DFT results

Ba6PtAu5 in Cmmm, no. 65 was studied in r²SCAN, where its volume-normalised absorption cross-section of a small spherical particle in water over 400–700 nm equals 24 μm²/μm³ and its volume-normalised absorption cross-section of a small spherical particle in water over 700–1350 nm equals 17 μm²/μm³.